Computed values

| crystal | symmetry | method | result |
|---|---|---|---|
| Cs2Pr2PaSe6 | C2/m | r2SCAN+rVV10 | mh* (∥ a) 38 m_0 |
| LaNiZnSn2 | P4/nmm | r²SCAN | lightness (L*) 76; colour parameter a* 3; b* value -1; metric chroma C*ab 3 |
| Sr2Pd3GaAl4 | P-4m2 | r²SCAN | mean Bader effective charge QB of Sr 1.37 e; mean Bader effective charge QB of Pd -2.22 e; mean Bader effective charge QB of Ga -1.18 e; mean Bader effective charge QB of Al 1.27 e |
| C4H10O6Zn | C2/c | r2SCAN+rVV10 | minimum H–O interatomic distance 0.99 Å; minimum H–C interatomic distance 1.09 Å; minimum C–O interatomic distance 1.27 Å; minimum Zn–O interatomic distance 2.00 Å |